First-principles data

A Si atom (bonded to 2 O at 1.64 to 1.65 Å and 2 Si at 2.28 to 2.32 Å; bonded to the added O; 1.2 Å into the Si from the interface) at interstitial O (charge 0; 0.5 Å into the Si from the interface) in a stack of Si4O5N2 on Si(001) was studied in DFT-HSE06 (remark: one small model of the interface), where its intrinsic-atomic-orbital (IAO) charge of Si (ground state) equals 1.02 e.
A Si atom (bonded to 4 O at 1.58 to 1.68 Å; 3.3 Å from the defect's centre; 0.3 Å into the amorphous SiO2 from the interface) at an O vacancy (charge +2; 3.2 Å into the amorphous SiO2 from the interface) in a stack of a-SiO2-coated a-InGaZnO4 was studied in DFT-HSE06 (remark: one small model of the interface; includes a wider rearrangement of the stack; atoms move off their sites), where its intrinsic-atomic-orbital (IAO) charge of Si (ground state) equals 1.73 e.
A Si atom (bonded to 4 O at 1.58 to 1.81 Å; 2.4 Å from the defect's centre; 4.5 Å into the amorphous SiO2 from the interface) at an O vacancy (charge +2; 2.9 Å into the amorphous SiO2 from the interface) in a stack of a-Al2O3-coated a-SiO2 was studied in DFT-HSE06 (remark: one small model of the interface), where its intrinsic-atomic-orbital (IAO) charge of Si (ground state) equals 1.85 e.
A Si atom (bonded to 1 H at 1.48 Å and 4 N at 1.79 to 2.08 Å; bonded to the added H; 1.3 Å into the amorphous Si3N4 from the interface at the N face (000-1) of GaN) at interstitial H (charge -1; 1.0 Å into the amorphous Si3N4 from the interface at the N face (000-1) of GaN) in a stack of GaN/Si3N4 heterostructure formed on the polar surfaces of GaN was studied in DFT-HSE06 (remark: one small model of the interface), where its intrinsic-atomic-orbital (IAO) charge of Si (ground state) equals 1.22 e.
A Si atom (bonded to 1 O at 1.60 Å, 1 H at 1.71 Å, 1 Si at 2.30 Å and 1 Ge at 2.34 Å; bonded to the added H; 2.6 Å into the Si0.5Ge0.5 from the interface) at interstitial H (charge +1; 1.8 Å into the Si0.5Ge0.5 from the interface) in a stack of Si0.5Ge0.5(001)/SiO2 heterostructure with the Si0.5Ge0.5 epitaxially strained to Si was studied in DFT-HSE06 (remark: one small model of the interface; the alloy is an ordered stand-in; includes a wider rearrangement of the stack), where its intrinsic-atomic-orbital (IAO) charge of Si (ground state) equals 0.80 e.
Within DFT-HSE06, a Si atom (bonded to 1 O at 1.60 Å and 2 Si at 2.27 Å; 0.0 Å from the defect's centre; 1.1 Å into the Si from the interface) at a Si dangling bond (backed by two Si and one O) (charge +1; 1.1 Å into the Si from the interface) in a stack of HfSiO4/Si(001) interface (remark: one small model of the interface) is found to have an intrinsic-atomic-orbital (IAO) charge of Si (ground state) of 0.82 e.